{"compound": "TiMgHo₂O₆", "space_group": "P2₁/c", "system": "(0 1 0) slab", "method": "r²SCAN", "surface energy per unit area [J/m²]": 1.47}
{"compound": "ZnAgCeAs₂", "space_group": "P3m1", "system": "(101̄1) slab", "method": "r2SCAN+rVV10", "remark": "may be polar", "surface energy per unit area [J/m²]": 0.68}
{"compound": "Co₂Tb₄C₃", "space_group": "P2/m", "system": "(1 0 1̄) slab", "method": "r²SCAN", "surface energy per unit area [J/m²]": 1.44}
{"compound": "Nb₂TiCdO₈", "space_group": "P2", "system": "(1 0 1) slab", "method": "r²SCAN", "surface energy per unit area [J/m²]": 1.47}
{"compound": "Zn₆VO₁₆P₃", "space_group": "P1", "system": "(0 1 1) slab", "method": "r²SCAN", "surface energy per unit area [J/m²]": 0.64}
{"compound": "La2CoO4", "space_group": "P42/ncm", "system": "(101) surface", "method": "r²SCAN", "remark": "may be polar", "surface energy per unit area [J/m²]": 1.15}
{"compound": "Sc₂Te", "space_group": "C2/m", "system": "(0 0 1) slab", "method": "r2SCAN+rVV10", "surface energy per unit area [J/m²]": 0.79}
{"compound": "Hf₃ScN₄", "space_group": "C2/m", "system": "(1 0 1) slab", "method": "r²SCAN", "surface energy per unit area [J/m²]": 1.67}